Calculated properties

| Crystal | Space group | Case | Method | Remark | Result |
|---|---|---|---|---|---|
| HfZrNbN3 | P3m1 | +1.2% biaxial strain in the (10-10) plane | PET-MAD-S 1.6 (machine-learned potential) | - | strain energy Es 3.793 meV/atom; avg. in-plane stress (+ = tension) 4.283 GPa |
| cobalt monogermanide | P6_3/mmc, #194 | - | LAK | doubtful: it includes the strain energy of another functional's geometry | relative energy vs. the P213 polymorph 440.9 meV/atom |